## G-phase Ti6Ni16Si7
GGA-PBEsol results
shear modulus: 112 GPa
Young's modulus: 287 GPa

## NdCo2Ge2(1 0 5) surface (space group I4/mmm)
r²SCAN results
surface energy: 1.4 J/m²

## YCu2Te3 (space group C2/m)
r²SCAN+rVV10 results
volume: 27 Å³ per atom

## AgHgBr3 (space group Cmc21)
optB86b-vdW results
density: 6.17 g/cm³
energy above competing phases: 25 meV/atom